DFT results

TaPtZn2 in P4mm, (110) surface, 8.0 Å film by r2SCAN+rVV10+SOC → density of states N(E) averaged over approximately E$_{F}$ ± 0.2 eV 0.493 states/eV per atom
PtSnGe in #216 by WC → density of states N(E) averaged over approximately E$_{F}$ ± 0.2 eV 0.410 states/eV per atom, average band velocity magnitude at E$_{F}$ 7.859 10⁵ m/s
FePd2Au in P4/mmm, (110) surface, 5.9 Å film by BLYP → density of states N(E) averaged over approximately E$_{F}$ ± 0.2 eV 0.733 states/eV per atom, spin polarization near E$_{F}$ -66.04 %, highest spin moment of any atom 3.281 μ_B
TiAlSiN in #186, (10$\bar{1}$0) surface plane, 12.3 Å film by SOGGA (remark: doubtful: the cells may differ in a second way, such as a distortion that only some of them made, so their differences needn't come from the stated change) → density of states N(E) averaged over approximately E$_{F}$ ± 0.2 eV 0.549 states/eV per atom
ZnCu$_{2}$Zr in #225, (110) surface plane, 10.8 Å film by r2SCAN → density of states N(E) averaged over approximately E$_{F}$ ± 0.2 eV 0.417 states/eV per atom
Ga$_{4}$NiTi$_{5}$ in #123 by PBEsol → density of states N(E) averaged over approximately E$_{F}$ ± 0.2 eV 0.771 states/eV per atom
ZrHfC in #156 by PBEsol → density of states N(E) averaged over approximately E$_{F}$ ± 0.2 eV 0.652 states/eV per atom, average band velocity magnitude at E$_{F}$ 3.071 10⁵ m/s, polycrystalline shear modulus in the Voigt-Reuss-Hill approximation 61.46 GPa, VRH Young's modulus 159.5 GPa, elastic constant C$_{11}$ 307.5 GPa, elastic constant C$_{12}$ 52.91 GPa
InV$_{2}$ in #139, (110) surface plane, 6.7 Å film by PBEsol → density of states N(E) averaged over approximately E$_{F}$ ± 0.2 eV 1.265 states/eV per atom
AlCoU in #189, (10$\bar{1}$0) surface plane, 11.2 Å film by PBEsol (remark: doubtful) → density of states N(E) averaged over approximately E$_{F}$ ± 0.2 eV 1.652 states/eV per atom, highest spin moment of any atom 1.627 μ_B
GaPt$_{2}$Mg$_{4}$Ge, slab cut parallel to the (11$\bar{2}$0) plane, about 11 Å thick (on the ordered crystal's own axes) by HSE06 (remark: doubtful) → density of states N(E) averaged over approximately E$_{F}$ ± 0.2 eV 0.306 states/eV per atom
AlHf$_{4}$C$_{2}$Se in #187 by HISS → density of states N(E) averaged over approximately E$_{F}$ ± 0.2 eV 0.141 states/eV per atom
AuLaBa$_{2}$ in #99, (110) surface plane, 8.3 Å film by r2SCAN → density of states N(E) averaged over approximately E$_{F}$ ± 0.2 eV 1.395 states/eV per atom
Y$_{6}$AsN$_{2}$S$_{2}$ in #12, (110) surface plane, 15.9 Å film by HSE06 → density of states N(E) averaged over approximately E$_{F}$ ± 0.2 eV 0.319 states/eV per atom
SrCaPtAu in F-43m by TM → density of states N(E) averaged over approximately E$_{F}$ ± 0.2 eV 0.476 states/eV per atom, average band velocity magnitude at E$_{F}$ 6.751 10⁵ m/s
HfCo6Si6 in P6/mmm, (10-11) surface, 11.0 Å film by r2SCAN+rVV10 → density of states N(E) averaged over approximately E$_{F}$ ± 0.2 eV 0.529 states/eV per atom
Ca3Au9Sn2 in C2/m, (010) surface, 10.4 Å film by r2SCAN (remark: doubtful) → density of states N(E) averaged over approximately E$_{F}$ ± 0.2 eV 0.351 states/eV per atom